When TbPdGe in Pnma is calculated with r2SCAN meta-GGA, the density is 9.58 g/cm^3, the formation energy ΔE_cp relative to the most competing phases is 21 meV per atom and the DOS at the Fermi level is 0.47 per eV per atom. We ran r2SCAN meta-GGA on La₃Co₂Al₃ in Cmcm and found that its density is 5.81 g/cm^3, its formation energy ΔE_cp relative to the most competing phases is 118 meV per atom, its cohesive energy is 4.28 eV per atom and its DOS at the Fermi level is 0.55 per eV per atom. We ran r2SCAN+rVV10 on KBaBiWO₆ in F4̄3m and found that its density is 7.28 g/cm^3 and its cohesive energy is 5.43 eV per atom. When ScFeCo₂ in Fm3̄m is calculated with r2SCAN meta-GGA, the density is 6.84 g/cm^3, the formation energy ΔE_cp relative to the most competing phases is 72 meV per atom, the cohesive energy is 4.73 eV per atom and the DOS at the Fermi level is 0.26 per eV per atom. When Nb2CP in P63/mmc is calculated with r2SCAN meta-GGA, the density is 6.96 g/cm^3, the formation energy ΔE_cp relative to the most competing phases is 11 meV per atom, the cohesive energy is 6.85 eV per atom and the DOS at the Fermi level is 0.33 per eV per atom. When Nb2CP (P63/mmc) is measured, the density is 7.09 g/cm³ (theoretical density from lattice parameters). When AlV₃O₉ in C2/c is calculated with r2SCAN+rVV10, the density is 2.90 g/cm^3, the formation energy ΔE_cp relative to the most competing phases is 25 meV per atom and the cohesive energy is 6.06 eV per atom. When PbZrO₃ in R3̄ is calculated with r2SCAN+rVV10, the density is 7.00 g/cm^3, the formation energy ΔE_cp relative to the most competing phases is 89 meV per atom and the cohesive energy is 6.23 eV per atom. Measurements on PbZrO3 (Pbam) find a density of 8.3 g/cm³. When Gd₃In₅O₁₂ in Ia3̄d is calculated with BEEF-vdW, the density is 7.02 g/cm^3 and the formation energy ΔE_cp relative to the most competing phases is 76 meV per atom.